First-principles data

Within DFT-PBEsol, aluminum on the zinc site (site 2 of 3) in Zn₄PdPt₃Ca₂ in C222 (sublattice concentration 1/12) (remark: doubtful: it relaxed to a cell whose proportions differ from the given one's by over 8%) is found to have a N(E) within ~0.4 eV of E_F of 0.317 states/eV per atom.
Germanium on the phosphorus site in CuAgPS₄ in I4̄ (sublattice concentration 1/5) was studied in optPBE-vdW, where its N(E) within ~0.4 eV of E_F equals 0.619 states/eV per atom.
Within DFT-HSE06, GeSn₂C₃ in P1 is found to have a N(E) within ~0.4 eV of E_F of 0.193 states/eV per atom.
Within SOGGA11, Si substituting for Sb (site 2 of 3) in Y6Sb5Se in C2/m (1 in 15) is found to have a N(E) within ~0.4 eV of E_F of 0.184 states/eV per atom.